DFT results

formula & symmetry & system & functional & quadrupole coupling eQVzz/h of ⁷³Ge [MHz] & net spin on the atom (in its Voronoi cell) [electrons] \\
\hline
rutile GeO2 & P42/mnm, no. 136 & N_O, charge 0, spin 1/2, about C2v symmetry, nucleus: Ge with 5 O at 1.88 to 1.89 Å and 1 N at 1.93 Å, 1.93 Å from the atom with the most spin & PBEsol on HSE06 geometries & -15.0 & -0.006 \\